First-principles data

- NiCuAl2(110) in No. 123, 8.2 Å film: WC density of states N(E) averaged over approximately E_F ± 0.2 eV 0.365 states/eV per atom
- TiCrN2(110) in No. 123, 8.3 Å film: DFT-PBE density of states N(E) averaged over approximately E_F ± 0.2 eV 0.299 states/eV per atom, degree of spin polarisation around E_F 3.40 %, largest on-site spin moment 2.880 μB
- C40 niobium disilicide: RPBE density of states N(E) averaged over approximately E_F ± 0.2 eV 0.391 states/eV per atom
- Fe4Co(100) in No. 12, 10.5 Å film: WC (remark: doubtful) density of states N(E) averaged over approximately E_F ± 0.2 eV 1.879 states/eV per atom
- W3Mo2(110) in No. 139, 8.9 Å film: DFT-PBE (remark: doubtful) density of states N(E) averaged over approximately E_F ± 0.2 eV 0.826 states/eV per atom
- Fe4Ni in C2/m, (100) surface, 11.6 Å film: DFT-PBE density of states N(E) averaged over approximately E_F ± 0.2 eV 0.985 states/eV per atom, degree of spin polarisation around E_F -61.89 %, largest on-site spin moment 2.849 μB
- L12 FePd3(111), 4.5 Å film: DFT-PBE density of states N(E) averaged over approximately E_F ± 0.2 eV 1.055 states/eV per atom, degree of spin polarisation around E_F -59.14 %, largest on-site spin moment 3.323 μB
- BaSn in No. 63: WC density of states N(E) averaged over approximately E_F ± 0.2 eV 0.411 states/eV per atom